First-principles data

Task: estimate the LDA result for Fe2Co2Ga in R-3m.
Answer: density of states within about 0.2 eV of the Fermi level 0.605 states/eV per atom, spin polarisation near the Fermi level -23.43 %, shear modulus (Hill average) 95.48 GPa, Young's modulus (Hill average) 251.6 GPa, elastic constant C11 420.2 GPa and elastic constant C12 163.2 GPa

Task: estimate the MACE-MPA-0 (machine-learned potential) result for CoAuCuBi3 in P-3m1 (-2.4% biaxial strain in the (11-20) plane, other dimensions held).
Answer: energy relative to the unstrained cell 13.54 meV/atom and mean in-plane stress, positive in tension -4.306 GPa

Q: What does N12 give for Zr3NbMg2C2 in P3m1?
A: The density of states within about 0.2 eV of the Fermi level is 0.873 states/eV per atom.

Q: What does PBE0 give for orthorhombic W₃MoTe₈ in Imm2?
A: The calculated smallest direct gap is 2.003 eV.

Q: What does HSE06+D3 give for trigonal Ga₅In₃Se₅S₃ in P3m1 (pressure: 1 GPa)?
A: The change in volume is -3.750 %.

Q: What does r2SCAN give for tetragonal Ni₆SiSb in P4/mmm?
A: The density of states within about 0.2 eV of the Fermi level is 0.521 states/eV per atom.

Q: What does HSE06 give for tetragonal In₂CaTe₄ in I422?
A: The calculated band gap is 1.43 eV.

Task: estimate the PET-OMat-S (machine-learned potential) result for trigonal Ga₃PAsSb in P3m1.
Answer: bulk modulus 55 GPa